First-principles data

Formula & Case & Method & Mo 3d5/2 binding energy (referenced to the Fermi level, calibrated to one measured line) [eV] & Mo 3d5/2 BE shift from the substrate signal [eV] \\
\hline
bare Mo(110) & surface Mo atom (bonded to 10 Mo, and to Br of the adsorbate; level with the adsorbate-free surface's top heavy atom; one of 3 alike) beside adsorbed atomic Br, coverage 0.89 per nm² & RPBE ΔSCF on r2SCAN+rVV10 geometries & 227.70 & -0.20 \\